r2SCAN+rVV10 run on amorphous zirconium tantalum niobium germanium oxide (Ta/(Zr+Ta+Nb+Ge) = 0.28, Nb/(Zr+Ta+Nb+Ge) = 0.27, Ge/(Zr+Ta+Nb+Ge) = 0.1) (remark: a learned potential made the glass) finished: Born effective charge averaged over Ge atoms = 4.00 e, Born effective charge averaged over Nb atoms = 5.84 e, Born effective charge averaged over O atoms = -2.44 e, Born effective charge averaged over Ta atoms = 5.98 e, Born effective charge averaged over Zr atoms = 5.47 e
r2SCAN+rVV10 run on a-SiAlON (19.8 at.% Si, 18.3 at.% Al, 52.1 at.% O and 9.9 at.% N) (remark: a learned potential made the glass; this method failed its lab check; its conductivities tend to be low) finished: vibrational thermal conductivity at 600 K in the Allen–Feldman model = 1.41 W/(m·K)
a learned potential run on a-SiMgTiON (20.3 at.% Si, 16.7 at.% Mg, 2.8 at.% Ti, 54.8 at.% O and 5.4 at.% N) finished: mass density ρm = 2.711 g cm⁻³, number of atoms per unit volume = 79.176 atoms/nm³, average cation coordination = 4.405
r2SCAN with HSE06's shift run on amorphous Ge14Sb9Te71Se6 (remark: a learned potential made the glass; this method failed a lab check: Tauc gap, between like materials) finished: calculated band gap energy by the Tauc method = 0.618 eV
r2SCAN+rVV10 run on a-SiLaZrON (18.8 at.% Si, 9 at.% La, 8.3 at.% Zr, 56.2 at.% O and 7.7 at.% N) (remark: a learned potential made the glass) finished: harmonic specific heat at 100 K = 0.194 kJ/(kg K), harmonic specific heat at 150 K = 0.292 kJ/(kg K), harmonic specific heat at 200 K = 0.369 kJ/(kg K), harmonic specific heat at 250 K = 0.430 kJ/(kg K), harmonic specific heat at 300 K = 0.479 kJ/(kg K), harmonic specific heat at 400 K = 0.548 kJ/(kg K)
r2SCAN with HSE06's shift run on a-AsSe (atomic ratio As:Se = 20:80) (remark: a learned potential made the glass) finished: RI at 1550 nm = 2.728
r2SCAN+rVV10 run on amorphous aluminum silicon oxide (Si/(Al+Si) = 0.23) (remark: a learned potential made the glass) finished: electronic dielectric constant = 2.67, static dielectric constant = 7.80
r2SCAN+rVV10 run on amorphous As10Se90 (remark: a learned potential made the glass; this method failed its lab check; its conductivities tend to be low) finished: Allen–Feldman (AF) thermal conductivity at T = 300 K = 0.136 W/(m·K), 300 K thermal diffusivity = 0.106 mm²/s
r2SCAN+rVV10 run on amorphous hafnium titanium lanthanum oxide (Ti/(Hf+Ti+La) = 0.14, La/(Hf+Ti+La) = 0.12) (remark: a learned potential made the glass) finished: Born effective charge averaged over Hf atoms = 4.98 e, Born effective charge averaged over La atoms = 4.41 e, Born effective charge averaged over O atoms = -2.52 e, Born effective charge averaged over Ti atoms = 4.68 e
r2SCAN+rVV10 run on a-Sb–Te (43 at.% Sb and 57 at.% Te) (remark: a learned potential made the glass; this method failed its lab check; its conductivities tend to be low) finished: Allen–Feldman (AF) thermal conductivity at T = 300 K = 0.160 W/(m·K), 300 K thermal diffusivity = 0.139 mm²/s
r2SCAN run on amorphous Ti61Si27P12 (remark: a learned potential made the glass) finished: material density = 4.370 g cm⁻³, average atomic coordination = 11.607, average bond length = 2.796 Å, ΔEf = -0.690 eV/atom
r2SCAN+rVV10 run on amorphous Hf33Al29La25Zr13 oxide (remark: a learned potential made the glass) finished: material density = 6.40 g cm⁻³
r2SCAN+rVV10 run on amorphous In19Sb19Ge13Se49 (remark: a learned potential made the glass; this method failed its lab check; its conductivities tend to be low) finished: vibrational thermal conductivity at 100 K in the Allen–Feldman model = 0.164 W/(m·K), vibrational thermal conductivity at 150 K in the Allen–Feldman model = 0.174 W/(m·K), vibrational thermal conductivity at 200 K in the Allen–Feldman model = 0.179 W/(m·K), vibrational thermal conductivity at 250 K in the Allen–Feldman model = 0.181 W/(m·K), vibrational thermal conductivity at 400 K in the Allen–Feldman model = 0.183 W/(m·K), vibrational thermal conductivity at 500 K in the Allen–Feldman model = 0.184 W/(m·K)
r2SCAN+rVV10 run on amorphous Nb18Te82 oxide (remark: a learned potential made the glass) finished: material density = 5.423 g cm⁻³, modulus of elasticity = 52.318 GPa, average cation CN = 4.394, average bond length = 1.973 Å, ΔEf = -1.454 eV/atom
r2SCAN+rVV10 run on amorphous Ge39Te61 (remark: a learned potential made the glass) finished: harmonic specific heat at 100 K = 0.187 kJ/(kg K), harmonic specific heat at 150 K = 0.210 kJ/(kg K), harmonic specific heat at 200 K = 0.220 kJ/(kg K), harmonic specific heat at 250 K = 0.225 kJ/(kg K), harmonic specific heat at 300 K = 0.228 kJ/(kg K), harmonic specific heat at 400 K = 0.231 kJ/(kg K)
r2SCAN+rVV10 run on amorphous Sb50Se50 (remark: a learned potential made the glass; its conductivities tend to be high) finished: Cahill-Pohl lower limit to the thermal conductivity at 300 K = 0.27 W/(m·K), high-T Cahill-Watson-Pohl minimum thermal conductivity = 0.27 W/(m·K), P-wave velocity VP = 2.31 km s⁻¹, shear-wave velocity VS = 1.24 km s⁻¹